trigonal Sr3Se2S (#164), at 300 K | r²SCAN+rVV10 | κ_L along a in a single 100 nm grain 6.0 W/(m·K) | κ_L ∥ b (within one 100 nm grain) 6.0 W/(m·K) | κ_L ∥ c (within one 100 nm grain) 5.2 W/(m·K)
trigonal bismuth magnesium ruthenium oxide (BiMgRuO6) (#163), at 600 K | r2SCAN meta-GGA | κ_L along a in a single 100 nm grain 2.2 W/(m·K) | κ_L ∥ b (within one 100 nm grain) 2.2 W/(m·K) | κ_L ∥ c (within one 100 nm grain) 1.3 W/(m·K)
CaSc2O4 (Pnma), at 300 K | r2SCAN meta-GGA | κ_L along a in a single 100 nm grain 3.5 W/(m·K) | κ_L ∥ b (within one 100 nm grain) 9.1 W/(m·K) | κ_L ∥ c (within one 100 nm grain) 3.6 W/(m·K)
rhombohedral scandium iridium oxide (Sc3IrO6) (#148), at 600 K | r2SCAN meta-GGA | κ_L along a in a single 100 nm grain 4.3 W/(m·K) | κ_L ∥ b (within one 100 nm grain) 4.3 W/(m·K) | κ_L ∥ c (within one 100 nm grain) 3.9 W/(m·K)
Sm3FeAlS7 (P63), at 300 K | r2SCAN meta-GGA | κ_L along a in a single 100 nm grain 0.50 W/(m·K) | κ_L ∥ b (within one 100 nm grain) 0.50 W/(m·K) | κ_L ∥ c (within one 100 nm grain) 0.79 W/(m·K)
orthorhombic magnesium zinc fluoride (Mg2ZnF6) (#58), at 600 K | r2SCAN meta-GGA | κ_L along a in a single 100 nm grain 2.1 W/(m·K) | κ_L ∥ b (within one 100 nm grain) 3.7 W/(m·K) | κ_L ∥ c (within one 100 nm grain) 3.3 W/(m·K)
YBiTe3 (R3m), at 600 K | r²SCAN+rVV10 | κ_L along a in a single 100 nm grain 1.1 W/(m·K) | κ_L ∥ b (within one 100 nm grain) 1.1 W/(m·K) | κ_L ∥ c (within one 100 nm grain) 0.29 W/(m·K)
rhombohedral strontium mercury oxide (SrHgO2) (#166), at 300 K | r2SCAN meta-GGA | κ_L along a in a single 100 nm grain 5.3 W/(m·K) | κ_L ∥ b (within one 100 nm grain) 5.3 W/(m·K) | κ_L ∥ c (within one 100 nm grain) 8.9 W/(m·K)
CsBe2(BO3)F2 (R32), at 300 K | r2SCAN meta-GGA | κ_L along a in a single 100 nm grain 4.0 W/(m·K) | κ_L ∥ b (within one 100 nm grain) 4.0 W/(m·K) | κ_L ∥ c (within one 100 nm grain) 1.0 W/(m·K)
CuMg2InS4 (I-42m), at 600 K | r2SCAN meta-GGA | κ_L along a in a single 100 nm grain 2.6 W/(m·K) | κ_L ∥ b (within one 100 nm grain) 2.6 W/(m·K) | κ_L ∥ c (within one 100 nm grain) 1.7 W/(m·K)
hexagonal erbium nickel gallium sulfide (Er3NiGaS7) (#173), at 600 K | r2SCAN meta-GGA | κ_L along a in a single 100 nm grain 0.68 W/(m·K) | κ_L ∥ b (within one 100 nm grain) 0.68 W/(m·K) | κ_L ∥ c (within one 100 nm grain) 1.0 W/(m·K)
tetragonal MgZnGeO4 (#91), at 600 K | r2SCAN meta-GGA | κ_L along a in a single 100 nm grain 3.6 W/(m·K) | κ_L ∥ b (within one 100 nm grain) 3.6 W/(m·K) | κ_L ∥ c (within one 100 nm grain) 3.9 W/(m·K)
orthorhombic ordered Cs0.5Rb1.5Se (#26), at 300 K | r²SCAN+rVV10 | κ_L along a in a single 100 nm grain 0.42 W/(m·K) | κ_L ∥ b (within one 100 nm grain) 0.48 W/(m·K) | κ_L ∥ c (within one 100 nm grain) 0.39 W/(m·K)
orthorhombic lanthanum yttrium sulfide (#62), at 300 K | r2SCAN meta-GGA | κ_L along a in a single 100 nm grain 1.6 W/(m·K) | κ_L ∥ b (within one 100 nm grain) 3.0 W/(m·K) | κ_L ∥ c (within one 100 nm grain) 1.2 W/(m·K)
wurtzite cobalt monoxide, at 300 K | r²SCAN+U | κ_L along a in a single 100 nm grain 25 W/(m·K) | κ_L ∥ b (within one 100 nm grain) 25 W/(m·K) | κ_L ∥ c (within one 100 nm grain) 29 W/(m·K)
ZnSnP2 (P-4m2), at 300 K | r2SCAN meta-GGA | κ_L along a in a single 100 nm grain 15 W/(m·K) | κ_L ∥ b (within one 100 nm grain) 15 W/(m·K) | κ_L ∥ c (within one 100 nm grain) 12 W/(m·K)
monoclinic potassium neodymium niobium oxide (KNd2NbO6) (#12), at 600 K | r2SCAN meta-GGA | κ_L along a in a single 100 nm grain 2.0 W/(m·K) | κ_L ∥ b (within one 100 nm grain) 2.3 W/(m·K) | κ_L ∥ c (within one 100 nm grain) 1.7 W/(m·K)
orthorhombic Sr2SnS3F2 (#62), at 600 K | r2SCAN meta-GGA | κ_L along a in a single 100 nm grain 1.2 W/(m·K) | κ_L ∥ b (within one 100 nm grain) 0.81 W/(m·K) | κ_L ∥ c (within one 100 nm grain) 0.91 W/(m·K)
orthorhombic lanthanum zinc oxide (La2ZnO4) (#62), at 600 K | r2SCAN meta-GGA | κ_L along a in a single 100 nm grain 1.6 W/(m·K) | κ_L ∥ b (within one 100 nm grain) 1.9 W/(m·K) | κ_L ∥ c (within one 100 nm grain) 1.2 W/(m·K)
trigonal barium strontium telluride (BaSr2Te3) (#164), at 300 K | r²SCAN+rVV10 | κ_L along a in a single 100 nm grain 4.9 W/(m·K) | κ_L ∥ b (within one 100 nm grain) 4.9 W/(m·K) | κ_L ∥ c (within one 100 nm grain) 4.7 W/(m·K)
orthorhombic potassium sodium gold oxide (KNa2AuO2) (#58), at 300 K | r2SCAN meta-GGA | κ_L along a in a single 100 nm grain 1.9 W/(m·K) | κ_L ∥ b (within one 100 nm grain) 1.6 W/(m·K) | κ_L ∥ c (within one 100 nm grain) 2.0 W/(m·K)
monoclinic gadolinium ruthenium oxide (Gd5Ru2O12) (#12), at 300 K | r2SCAN meta-GGA | κ_L along a in a single 100 nm grain 4.9 W/(m·K) | κ_L ∥ b (within one 100 nm grain) 7.2 W/(m·K) | κ_L ∥ c (within one 100 nm grain) 4.3 W/(m·K)
BaYF5 (C2/c), at 300 K | r2SCAN meta-GGA | κ_L along a in a single 100 nm grain 2.4 W/(m·K) | κ_L ∥ b (within one 100 nm grain) 1.3 W/(m·K) | κ_L ∥ c (within one 100 nm grain) 2.2 W/(m·K)
Gd2TeS2 (P-3m1), at 300 K | r²SCAN+rVV10 | κ_L along a in a single 100 nm grain 2.6 W/(m·K) | κ_L ∥ b (within one 100 nm grain) 2.6 W/(m·K) | κ_L ∥ c (within one 100 nm grain) 2.8 W/(m·K)
monoclinic zinc nickel scandium oxide (ZnNiScO4) (#15), at 600 K | r²SCAN+U | κ_L along a in a single 100 nm grain 5.2 W/(m·K) | κ_L ∥ b (within one 100 nm grain) 4.6 W/(m·K) | κ_L ∥ c (within one 100 nm grain) 4.0 W/(m·K)
triclinic yttrium thiophosphate (#2), at 300 K | r²SCAN+rVV10 | κ_L along a in a single 100 nm grain 2.4 W/(m·K) | κ_L ∥ b (within one 100 nm grain) 1.9 W/(m·K) | κ_L ∥ c (within one 100 nm grain) 0.57 W/(m·K)
okayamalite (Ca2SiB2O7), at 300 K | r2SCAN meta-GGA | κ_L along a in a single 100 nm grain 7.0 W/(m·K) | κ_L ∥ b (within one 100 nm grain) 7.0 W/(m·K) | κ_L ∥ c (within one 100 nm grain) 5.4 W/(m·K)
monoclinic Ca2Si5N8 (#9), at 600 K | r2SCAN meta-GGA | κ_L along a in a single 100 nm grain 3.3 W/(m·K) | κ_L ∥ b (within one 100 nm grain) 2.6 W/(m·K) | κ_L ∥ c (within one 100 nm grain) 3.4 W/(m·K)
D022 TiAl3 (I4/mmm), at 600 K | r2SCAN meta-GGA (remark: metallic, and in good metals electrons carry most of the heat; by r2SCAN, their part is 77 W/(m K) at 300 K; the lattice part leaves out scattering by electrons, so may be too high) | κ_L along a in a single 100 nm grain 17 W/(m·K) | κ_L ∥ b (within one 100 nm grain) 17 W/(m·K) | κ_L ∥ c (within one 100 nm grain) 7.3 W/(m·K)
monoclinic calcium zinc phosphide (CaZnP) (#12), at 600 K | r2SCAN meta-GGA | κ_L along a in a single 100 nm grain 2.5 W/(m·K) | κ_L ∥ b (within one 100 nm grain) 2.0 W/(m·K) | κ_L ∥ c (within one 100 nm grain) 1.6 W/(m·K)
rhombohedral yttrium indium zirconium telluride (Y3In3ZrTe8) (#166), at 300 K | r²SCAN+rVV10 (remark: metallic, and in good metals electrons carry most of the heat; the lattice part leaves out scattering by electrons, so may be too high) | κ_L along a in a single 100 nm grain 1.1 W/(m·K) | κ_L ∥ b (within one 100 nm grain) 1.1 W/(m·K) | κ_L ∥ c (within one 100 nm grain) 0.65 W/(m·K)
monoclinic CuAlTeS (#9), at 300 K | r2SCAN meta-GGA | κ_L along a in a single 100 nm grain 2.7 W/(m·K) | κ_L ∥ b (within one 100 nm grain) 2.5 W/(m·K) | κ_L ∥ c (within one 100 nm grain) 2.9 W/(m·K)